{"compound": "SiC", "space_group": "P63mc", "system": "Al on Si's site at the Si core of the basal 90° Shockley partial, 4H polytype, Burgers vector 1/3⟨1-100⟩, line along ⟨11-20⟩, glide plane (0001), core structure: glide set, with the single-period reconstruction, one defect per 12.3 Å of line", "method": "r2SCAN", "shortest interatomic distance to Al at the core in charge state -1 [Å]": 1.99, "q_Löwdin(Al) at the dislocation core, defect charge q = -1 [e]": 0.82, "distance from the dislocation core center to the most stable site, q = -1 [Å]": 2.4, "excess Voronoi volume of its most stable site in the clean dislocation core, for charge state -1 [%]": 6.2}
{"compound": "added Al atom in a-As2Se3", "system": "charge state +3, averaged over the lowest-energy site in each cell", "method": "r2SCAN", "remark": "this method missed its lab check; a learned potential made the glass; the guest binds to a flaw of the glass in some cells", "nearest-neighbour distance from Al [Å]": 2.37}